Calculated properties

Formula	Symmetry	Case	Theory	Remark	Result
amorphous multicomponent oxide with In, Ga and Zn cations in a mole ratio of 10:1:1	-	In atom (bonded to 5 O; 3.70 Å from the defect) at an O vacancy holding one H (charge -1; as H on metal; the missing O was bonded to 4 In; nearest metals In at 2.0 Å, In at 2.0 Å, In at 2.5 Å, In at 2.5 Å and Zn at 3.4 Å)	r²SCAN	not checked against measurements; a learned potential made the glass; it may ionize in a larger cell; metals trap two of the electrons, and in HSE06 such forms are almost never as stable as charge +1; without the cell's charged background, about 0.2 eV higher per unit of positive charge; with the core hole its sign may differ	In 1s binding energy shift without final-state effects, relative to the In average in the defect-free film 0.06 eV; ΔEB(In 1s, initial state) with respect to the same site in the defect-free cell 0.12 eV
bare Mo(110) surface	-	band of the up-and-down vibration of H bonded to three Mo (mixed with the in-plane vibration of H bonded to three Mo; one mode per cell) at the reacting site after the step aniline → NHPh* + H* (aniline dissociates at a bond to H), in-plane cell area of 1.1 nm²	PBEsol	such values missed their lab check in r2SCAN+rVV10; the product may have lower forms	harmonic frequency 1147 cm^-1
fluorosilicate glass (SiOF) with 7 atomic percent fluorine (model composition Si₃₆F₈O₆₈)	-	reaction Si-F + H2S → Si-SH + HF of one molecule with one Si-F bond, at one 1.58 Å bond picked for a low transition state and for a low product, with the attacked Si bonded to 1 F and 3 O, and the leaving F to 1 Si	r2SCAN+rVV10	this method missed its lab check on reaction energies; the glass is a bond-switching model	ΔE_rxn (vs. free molecule + empty glass, by-product removed to the gas phase, negative = favourable) 0.79 eV
monoclinic ZrO2	P21/c	Mg on Zr's site next to Ti on Zr's site, in its lowest form at each charge	r²SCAN	not checked against measurements	transition level (0/2-) above Ev 0.55 eV; pressure dependence of the (0/-2) level above EV, d(ET − EV)/dP 7 meV/GPa; d[EC − ε(0/-2)]/dP -6 meV/GPa